First-principles data

## SrTa2O6 [#60]
HSE results
ΔH_f: -3.09 eV/atom